Calculated properties

Within r²SCAN ΔSCF on r²SCAN+rVV10 geometries, a Cl atom (bonded to Si) of intact adsorbed SiHCl3 on hydroxylated monoclinic ZrO2(-111), with 4.5 bridging OH per nm² (coverage 0.75 per nm²) (remark: its lab check passed, but had no case like this; at best metastable, as a reacted form is lower; a bond of the surface opens) is found to have a Cl 2p3/2 core-level binding energy (CLBE, from the surface's pre-adsorption vacuum level, aligned to one measured peak) of 203.14 eV.

A Cl atom (bonded to W, and to Ir of the surface; Cl-W 2.55 Å, Cl-surface Ir 2.40 Å; one of 2 alike) of intact adsorbed WOCl4 on uncovered (111) face of iridium (coverage 0.98 per nm²) was studied in RPBE ΔSCF on r²SCAN+rVV10 geometries (remark: its lab check passed, but had no case like this; partly dissociated, with a bond stretched by over 18%; at best metastable, as a reacted form is lower), where its Cl 2p3/2 core-level binding energy relative to E_F (calibrated against one experimental peak) equals 198.28 eV.

Within PBEsol ΔSCF on r²SCAN+rVV10 geometries, a surface Cl atom (bonded to Si of the adsorbate; 1.7 Å above the adsorbate-free surface's top heavy atom) beside reacted SiH2 (turned into ClH2Si (with Cl from the slab, on Si)) on Si(100)-(2×1) with the dangling bond of every dimer atom saturated by one Cl (coverage 0.85 per nm²) (remark: its lab check passed, but had no case like this; other products may be lower) is found to have a Cl 2p3/2 core-level binding energy (CLBE, from the surface's pre-adsorption vacuum level, aligned to one measured peak) of 204.75 eV.

Within r²SCAN ΔSCF on r²SCAN+rVV10 geometries, a Cl atom (bonded to B, and to Hf of the surface; Cl-B 1.97 Å, Cl-surface Hf 2.62 Å) of intact adsorbed BCl3 on amorphous HfO₂ with 6.7 F atoms/nm² (coverage 0.84 per nm²) (remark: its lab check passed, but had no case like this; one small patch, and a learned potential made the glass; the surface is metastable, as it has a lower form) is found to have a Cl 2p3/2 core-level binding energy (CLBE, from the surface's pre-adsorption vacuum level, aligned to one measured peak) of 205.10 eV.

A Cl atom (bonded to W, and to 2 Mo of the surface) of intact adsorbed WCl5 on Mo(110)-(2×1) with 0.5 ML of O in threefold hollow sites (coverage 0.89 per nm²) was studied in PBEsol ΔSCF on r²SCAN+rVV10 geometries (remark: its lab check passed, but had no case like this; partly dissociated, with a bond stretched by over 18%; at best metastable, as a reacted form is lower), where its Cl 2p3/2 core-level binding energy relative to E_F (calibrated against one experimental peak) equals 198.81 eV.